strontium hydroxide iodide in No. 62; r2SCAN, averaged at 300 K, over all directions; mean hole effective mass mh*: 1.12 m₀
BeAs2 in I4122; r2SCAN, without spin-orbit coupling, averaged at 300 K, over all directions; mean hole effective mass mh*: 0.24 m₀
AgMg2GaTe4 in No. 121; r2SCAN+rVV10, averaged at 300 K; mean hole effective mass mh*: 0.79 m₀
beta-hafnium molybdate; r2SCAN+rVV10, averaged at 300 K; mean hole effective mass mh*: 3.49 m₀
cubic perovskite strontium stannate; r2SCAN, averaged at 300 K, over all directions; mean hole effective mass mh*: 1.87 m₀
In2SnTe in No. 122; r2SCAN+rVV10, averaged at 300 K; mean hole effective mass mh*: 0.47 m₀
Sc2GeTe4 in C2/m; r2SCAN, averaged at 300 K, over all directions; mean hole effective mass mh*: 0.57 m₀
ScWN3 in R3c; r2SCAN, averaged at 300 K, over all directions; mean hole effective mass mh*: 1.79 m₀